Simulation summary

With r²SCAN, we obtain for Co4 Ni2 Pd3 in C2/m, #12 a number of electrons in occupied 3d states per Co atom of 7.7, an EF-referenced center of mass of the occupied Co 3d partial DOS of -2.81 eV, a number of electrons in occupied 3d states per Ni atom of 8.8, an EF-referenced center of mass of the occupied Ni 3d partial DOS of -2.05 eV, a number of electrons in occupied 4d states per Pd atom of 9.3 and an EF-referenced center of mass of the occupied Pd 4d partial DOS of -3.42 eV. With r²SCAN, we obtain for La4IrIn in C2/c a number of electrons in occupied 5d states per La atom of 2.2, an EF-referenced center of mass of the occupied La 5d partial DOS of -1.60 eV, a number of electrons in occupied 4f states per La atom of 0.2, an EF-referenced center of mass of the occupied La 4f partial DOS of -1.52 eV, a number of electrons in occupied 5d states per Ir atom of 7.9 and an EF-referenced center of mass of the occupied Ir 5d partial DOS of -2.89 eV. Calculations on Pt6 Si1 Sn1 Sr2 in C2/m, #12 with r²SCAN yield a number of electrons in occupied 5d states per Pt atom of 9.2, an EF-referenced center of mass of the occupied Pt 5d partial DOS of -3.15 eV, a number of electrons in occupied 5s states per Sn atom of 1.4, an EF-referenced center of mass of the occupied Sn 5s partial DOS of -8.37 eV, a number of electrons in occupied 5p states per Sn atom of 2.9 and an EF-referenced center of mass of the occupied Sn 5p partial DOS of -3.66 eV. With r²SCAN, we obtain for Co1 Cu1 Ge2 La1 in I4̄m2, #119 a number of electrons in occupied 3d states per Cu atom of 9.7, an EF-referenced center of mass of the occupied Cu 3d partial DOS of -3.57 eV, a number of electrons in occupied 4s states per Ge atom of 1.4, an EF-referenced center of mass of the occupied Ge 4s partial DOS of -9.05 eV, a number of electrons in occupied 4p states per Ge atom of 3.1 and an EF-referenced center of mass of the occupied Ge 4p partial DOS of -3.20 eV. With r²SCAN, we obtain for Cl2 O6 Pb3 Se2 in C2/c, #15 a number of electrons in occupied 3p states per Cl atom of 5.5, an occupied Cl 3p band centre relative to the VBM of -1.72 eV, a number of electrons in occupied 2p states per O atom of 4.9 and an occupied O 2p band centre relative to the VBM of -2.82 eV. Calculations on (NH₄)₂Mn₃(P₂O₇)₂·2H₂O in P2₁/c, #14 with r²SCAN+U+rVV10 yield a number of electrons in occupied 2p states per N atom of 4.2, an occupied N 2p band centre relative to the VBM of -8.29 eV, a number of electrons in occupied 1s states per H atom of 0.4, an occupied H 1s band centre relative to the VBM of -8.44 eV, a number of electrons in occupied 3d states per Mn atom of 5.2 and an occupied Mn 3d band centre relative to the VBM of -2.01 eV. Calculations on BaP4Te2 in Pnma with r²SCAN+rVV10 yield a number of electrons in occupied 5p states per Te atom of 4.6 and an occupied Te 5p band centre relative to the VBM of -1.88 eV. Calculations on MgCl₂·12H₂O in P2₁/c, #14 with r²SCAN+rVV10 yield a number of electrons in occupied 2p states per O atom of 5.1, an occupied O 2p band centre relative to the VBM of -2.88 eV, a number of electrons in occupied 1s states per H atom of 0.4, an occupied H 1s band centre relative to the VBM of -5.90 eV, a number of electrons in occupied 3p states per Cl atom of 5.6 and an occupied Cl 3p band centre relative to the VBM of -0.24 eV. With r²SCAN+rVV10, we obtain for C₁₁H₁₁NO₄S in P1̄, #2 a number of electrons in occupied 2p states per C atom of 2.8, an occupied C 2p band centre relative to the VBM of -5.08 eV, a number of electrons in occupied 1s states per H atom of 0.6, an occupied H 1s band centre relative to the VBM of -5.53 eV, a number of electrons in occupied 2p states per O atom of 4.7 and an occupied O 2p band centre relative to the VBM of -4.02 eV. Calculations on P1 Sc1 Se1 Zr1 in R3m, #160 with r²SCAN yield a number of electrons in occupied 4p states per Se atom of 4.7 and an EF-referenced center of mass of the occupied Se 4p partial DOS of -4.59 eV. With r²SCAN+rVV10, we obtain for Ba1 Sb1 Sr1 in F4̄3m, #216 a number of electrons in occupied 5p states per Ba atom of 6.0, an EF-referenced center of mass of the occupied Ba 5p partial DOS of -14.66 eV, a number of electrons in occupied 5s states per Sb atom of 1.8, an EF-referenced center of mass of the occupied Sb 5s partial DOS of -9.36 eV, a number of electrons in occupied 5p states per Sb atom of 4.9 and an EF-referenced center of mass of the occupied Sb 5p partial DOS of -2.60 eV. Calculations on Al1 Ga1 La2 in P4/mmm, #123 with r²SCAN yield a number of electrons in occupied 5d states per La atom of 2.2, an EF-referenced center of mass of the occupied La 5d partial DOS of -1.84 eV, a number of electrons in occupied 4f states per La atom of 0.2, an EF-referenced center of mass of the occupied La 4f partial DOS of -0.98 eV, a number of electrons in occupied 4s states per Ga atom of 1.2 and an EF-referenced center of mass of the occupied Ga 4s partial DOS of -5.88 eV. Calculations on K2 S2 Te1 Ti1 in Cmcm, #63 with r²SCAN+rVV10 yield a number of electrons in occupied 5p states per Te atom of 4.8, an occupied Te 5p band centre relative to the VBM of -1.33 eV, a number of electrons in occupied 3p states per S atom of 4.9 and an occupied S 3p band centre relative to the VBM of -2.63 eV. Calculations on Fe1 Ir1 Pt1 Ta1 in Pmmm, #47 with r²SCAN yield a number of electrons in occupied 5d states per Ta atom of 3.9, an EF-referenced center of mass of the occupied Ta 5d partial DOS of -3.87 eV, a number of electrons in occupied 3d states per Fe atom of 6.7, an EF-referenced center of mass of the occupied Fe 3d partial DOS of -2.91 eV, a number of electrons in occupied 5d states per Ir atom of 8.0 and an EF-referenced center of mass of the occupied Ir 5d partial DOS of -3.72 eV. With r²SCAN, we obtain for Ni2RhSb6 in P-31m a number of electrons in occupied 3d states per Ni atom of 8.9, an EF-referenced center of mass of the occupied Ni 3d partial DOS of -2.45 eV, a number of electrons in occupied 4d states per Rh atom of 8.4, an EF-referenced center of mass of the occupied Rh 4d partial DOS of -2.71 eV, a number of electrons in occupied 5s states per Sb atom of 1.7 and an EF-referenced center of mass of the occupied Sb 5s partial DOS of -9.32 eV. Calculations on As1 C1 Hf1 V1 in P6₃mc, #186 with r²SCAN yield a number of electrons in occupied 5d states per Hf atom of 3.1, a number of electrons in occupied 3d states per V atom of 3.8, an EF-referenced center of mass of the occupied V 3d partial DOS of -2.49 eV, a number of electrons in occupied 2p states per C atom of 3.3, an EF-referenced center of mass of the occupied C 2p partial DOS of -3.89 eV and a number of electrons in occupied 4s states per As atom of 1.6.